Calculated properties

| Compound | Space group | Theory | Result |
|---|---|---|---|
| HfNi$_{3}$Ge$_{2}$ | C2/m, #12 | r2SCAN meta-GGA | share of the positive part of the expansion at 300 K that modes with a negative Grüneisen parameter cancel, by r2SCAN 3 %; mean linear thermal expansion at 300 K in the full quasi-harmonic approximation by r2SCAN 11.0 10⁻⁶/K |
| Mg$_{2}$Al$_{2}$Se$_{5}$ | P$\bar{3}$m1, #164 | vdW-DF3-opt2 | formation energy -1.0 eV/atom |